When the gas-phase dissociative electron attachment e⁻ + VEt3(OH) → VEt2(OH)⁻ (rearranged) + C2H5 is calculated with B2GP-PLYP-D3(BJ)//ωB97X-D3(BJ) (remark: not checked against measurements), the thermochemical threshold at 0 K is 1.34 eV.
We ran r²SCAN-D4//ωB97X-D3(BJ) on the gas-phase electron-impact dissociative ionization e + WF₅(NiPr₂) → WF₄(NiPr₂)⁺ + F + 2e (remark: not checked against measurements) and found that its thermochemical threshold at 0 K is 11.77 eV.
When the gas-phase dissociative ionization e⁻ + AsCl2(hmds) → AsCl(hmds) + Cl⁺ + 2 e⁻ (hmds: bis(trimethylsilyl)amido) is calculated with ωB97M-V//ωB97X-D3(BJ) (remark: not checked against measurements), the thermochemical threshold at 0 K is 16.21 eV.
When the reaction ReO₂F₃(g) + e⁻ → ReO₂F₂⁻(g) + F(g) is calculated with CCSD(T)//ωB97X-D3(BJ) (remark: not checked against measurements; some of this molecule's thresholds have a large triples correction), the thermochemical threshold at 0 K is 1.38 eV.
When the gas-phase dissociative electron attachment e⁻ + ScEt2(NH2) → ScEt(NH2) + C2H5⁻ is calculated with ωB97M-V//ωB97X-D3(BJ) (remark: not checked against measurements), the thermochemical threshold at 0 K is 3.13 eV.
When the gas-phase dissociative ionization e⁻ + MoO2H(iPr-amd) → MoO2H + iPr-amd⁺ (rearranged) + 2 e⁻ (iPr-amd: N,N'-diisopropylacetamidinato) is calculated with r²SCAN-D4//ωB97X-D3(BJ) (remark: not checked against measurements), the thermochemical threshold at 0 K is 10.19 eV.
We ran ωB97M-V//ωB97X-D3(BJ) on the ligand-cation channel of electron-impact ionization of Mg(OH)(acac) vapor, giving rearranged acac⁺, neutral Mg(OH) and 2 e⁻ (acac: acetylacetonato) (remark: not checked against measurements) and found that its thermochemical threshold at 0 K is 13.49 eV.
When the gas-phase dissociative electron attachment e⁻ + Sc(iPr)Cl2 → Sc(iPr)Cl + Cl⁻ is calculated with CCSD(T)//ωB97X-D3(BJ) (remark: not checked against measurements), the thermochemical threshold at 0 K is 1.91 eV.
When the gas-phase dissociative ionization e⁻ + MgCl(SMe) → MgCl + SMe⁺ (rearranged) + 2 e⁻ is calculated with PBE0-D3(BJ)//ωB97X-D3(BJ) (remark: not checked against measurements), the thermochemical threshold at 0 K is 11.04 eV.
When the gas-phase dissociative electron attachment e⁻ + ZrH(iPr)3 → ZrH(iPr)2⁻ (rearranged) + iPr is calculated with r²SCAN-D4//ωB97X-D3(BJ) (remark: not checked against measurements; a ground state's spin is unsure), the thermochemical threshold at 0 K is 2.27 eV.
When the gas-phase ion-pair formation e⁻ + Ge(hmds)2 → Ge(hmds)⁺ + hmds⁻ + e⁻ (hmds: bis(trimethylsilyl)amido) is calculated with PBE0-D3(BJ)//ωB97X-D3(BJ) (remark: not checked against measurements), the thermochemical threshold at 0 K is 6.70 eV.
We ran ωB97M-V//ωB97X-D3(BJ) on the gas-phase dissociative electron attachment e⁻ + SeMe(NiPr2) → SeMe + NiPr2⁻ (remark: not checked against measurements) and found that its thermochemical threshold at 0 K is 1.20 eV.
When the gas-phase dissociative ionization e⁻ + Hf(NMe2)(OMe) → Hf(OMe) + NMe2⁺ (rearranged) + 2 e⁻ is calculated with B2GP-PLYP-D3(BJ)//ωB97X-D3(BJ) (remark: not checked against measurements), the thermochemical threshold at 0 K is 9.72 eV.
When the dipolar dissociation (DD) of an isolated MoCl₅(NiPr₂) molecule by electron impact to give MoCl₅⁻ and isomerized NiPr₂⁺ is calculated with r²SCAN-D4//ωB97X-D3(BJ) (remark: not checked against measurements), the thermochemical threshold at 0 K is 1.92 eV.
We ran ωB97M-V//ωB97X-D3(BJ) on the gas-phase dissociative ionization e⁻ + P(NH2)(OtBu)2 → P(OtBu)2⁺ + NH2 + 2 e⁻ (remark: not checked against measurements) and found that its thermochemical threshold at 0 K is 9.36 eV.
When the gas-phase dissociative ionization e⁻ + BMe2(CH2Ph) → BMe(CH2Ph)⁺ (rearranged) + CH3 + 2 e⁻ is calculated with ωB97M-V//ωB97X-D3(BJ) (remark: not checked against measurements), the thermochemical threshold at 0 K is 10.04 eV.